First-principles data

Crystal, Space group, System, Theory, Ionisation energy [eV]
Na2VO(P2O7), P2_1/c, "(100) face, top layer O (out of NaO), then Na (out of NaO) and OP, from the bulk band edges", hybrid DFT (HSE06), 7.5
parakeldyshite (Na2ZrSi2O7), P-1, "(001) face, top layer NaO, then SiO, from the bulk band edges", hybrid DFT (HSE06), 5.9
BaCu(SeO3)2, Pmn21, "(100) surface, ending in Se over O, from the bulk band edges", hybrid DFT (HSE06), 6.2
(001)-oriented Ba3SrMo4O16 surface, P1, "top layer Sr, then O, from the bulk band edges", hybrid DFT (HSE06), 7.0
(11-1)-oriented K4(H6TeO6)(P4O12)·2H2O surface, C2/c, "top layer H (out of HOP), then O (out of KH2O), O (out of TeO2), KH2 (out of KH2O), 2 O (out of HO3), OP (out of HOP), a half layer of H, H, K (out of KHO) and O, from the bulk band edges", hybrid DFT (HSE06), 8.1
SrTa2O6 (strontium metatantalate), C2/m, "(110) face, top layer O, then O and Ta, from the bulk band edges", hybrid DFT (HSE06), 8.0
(101)-oriented AgAlTeS surface, I2_12_12_1, "top layer Ag, then S, from the bulk band edges", hybrid DFT (HSE06), 5.9
Cs2In2(Te4O10)(TeO3)2, P-1, "(012) surface, ending in O over half a plane of Te, O, O and O, from the bulk band edges", hybrid DFT (HSE06), 6.8
Sr6Sc2Al4O15, C2, "(100) surface, ending in Sr over O, from the bulk band edges", DFT (r2SCAN), 2.8
Ba4IrO6, R-3c, "(10-11) surface, ending in O over 2 Ba, from the bulk band edges", DFT (r2SCAN), 1.8
(110)-oriented HgCdS2 surface, Pna2_1, "top layer HgS, then HgS, from the bulk band edges", r2SCAN+rVV10, 5.6
(10-1)-oriented Hg2(H4TeO6)(H6TeO6)·2H2O surface, P-1, "top layer a half layer of H, then H, HO, O, HO2 (out of HO3), Hg and Te, from the bulk band edges", r2SCAN+rVV10, 6.7